Computed values

Task: estimate the rSCAN result for rhombohedral Ga2SeS (R3m, #160).
Answer: calculated bandgap energy 1.50 eV

Task: estimate the PBEsol result for monoclinic AgIn4AuSn4 (C2, #5).
Answer: minimum first-shell distance around Ag 2.838 Å and longest Ag–X distance (X = first-shell neighbor) 2.874 Å